an SnS-type monolayer of PbGeSSe (Ge and S above, Pb and Se below) (in a form with the polar displacement along the diagonal, on its own relaxed lattice) was studied in LDA (remark: not checked against measurements), where its energy relative to the polar form equals 31.51 meV per 4-atom cell.

Within LDA, Janus monolayer Si2SeTe of SnS type with Si–Se in the top sublayer and Si–Te in the bottom sublayer (paraelectric phase, on the ferroelectric lattice) (remark: not checked against measurements; rough, as the gap is nearly or fully closed; the gap closes away from the polar form, so it's sensitive to the k-mesh; the gap closes, so it's sensitive to the k-mesh) is found to have an energy relative to the polar form of 69.35 meV per 4-atom cell.

Within r2SCAN+rVV10, an SnS-type monolayer of SnSiSSe (Si and Se above, Sn and S below) (in a form with the polar displacement turned along the zigzag axis, on the polar form's lattice) (remark: not checked against measurements; the gap closes away from the polar form, so it's sensitive to the k-mesh) is found to have an energy relative to the polar form of 599.97 meV per 4-atom cell.

Within HSE06 on r2SCAN+rVV10 geometries, SnS-structured monolayer SnGeSSe with Ge and S uppermost and Sn and Se lowermost (paraelectric phase, on the ferroelectric lattice) (remark: not checked against measurements) is found to have an energy relative to the polar form of 586.55 meV per 4-atom cell.

Within GGA-PBEsol, monolayer PbGeSe2 in the SnS structure, Ge and Se on top, Pb and Se at the bottom (with the polar displacement turned along the zigzag axis, on the polar form's lattice) (remark: not checked against measurements) is found to have an energy relative to the polar form of 54.48 meV per 4-atom cell.

Within GGA-PBEsol, Janus monolayer Pb2SSe of SnS type with Pb–S in the top sublayer and Pb–Se in the bottom sublayer (paraelectric phase, on the ferroelectric lattice) (remark: not checked against measurements; it has no polar well) is found to have an energy relative to the polar form of 0.00 meV per 4-atom cell.

Within LDA, an SnS-type monolayer of SnSiTe2 (Si and Te above, Sn and Te below) (in a form that is relaxed from a start with the two planes slid opposite ways, and the metals close together between the chalcogens, on the polar form's lattice) (remark: not checked against measurements) is found to have an energy relative to the polar form of -153.24 meV per 4-atom cell.

an SnS-type monolayer of PbGeTe2 (Ge and Te above, Pb and Te below) (in a form with no polar shift, on its own relaxed lattice) was studied in r²SCAN (remark: not checked against measurements), where its energy relative to the polar form equals 119.68 meV per 4-atom cell.

an SnS-type monolayer of SnGeSeTe (Ge and Te above, Sn and Se below) (in a form with no polar shift, on the polar form's lattice) was studied in GGA-PBEsol (remark: not checked against measurements), where its energy relative to the polar form equals 2.92 meV per 4-atom cell.

Within r²SCAN, Janus monolayer Sn2SeTe of SnS type with Sn–Se in the top sublayer and Sn–Te in the bottom sublayer (with the ferroelectric distortion removed, cell fully relaxed) (remark: not checked against measurements) is found to have an energy relative to the polar form of 74.44 meV per 4-atom cell.